Ca2Mg3Ag in P63/mmc | r²SCAN-L (remark: doubtful: it includes the strain energy of another functional's geometry) | ΔH_f: -0.17 eV/atom
Sc3HfC2Sb2 in P3m1 | r²SCAN+SOC (remark: doubtful: it includes the strain energy of another functional's geometry) | ΔH_f: -0.90 eV/atom
ordered Mg0.2Cd0.8O in I-4, no. 82 | HSE (remark: doubtful: it includes the strain energy of another functional's geometry) | ΔH_f: -1.36 eV/atom
Na2PtS2 in Immm | r²SCAN+D3(BJ)-ATM | ΔH_f: -1.08 eV/atom
TiZr2S4Se2 in Cm, no. 8, two-dimensional (2D) nanosheet, 1 layer | r²SCAN+D3(BJ) (remark: doubtful) | ΔH_f: -1.58 eV/atom
Pt3Ti3Ge2Si in P-62m, no. 189 | MS2 (remark: doubtful: it includes the strain energy of another functional's geometry) | ΔH_f: -0.87 eV/atom
L12 Tl3Yb | r²SCAN (remark: doubtful: two programs disagree under PBEsol) | ΔH_f: -0.34 eV/atom; vs experiment: formation enthalpy -26.21 kcal/mol, or -0.2841 eV/atom (AuCu3 type, 298 K, DTA)
ReWS4 in P-1, no. 2, two-dimensional (2D) nanosheet, 1 layer | r²SCAN (remark: doubtful: it includes the strain energy of another functional's geometry) | ΔH_f: -0.69 eV/atom